First-principles data

[r²SCAN] Br5ClSn2Sr (Cm): avg. NN distance at the Sn site (7 neighbors) = 3.120 Å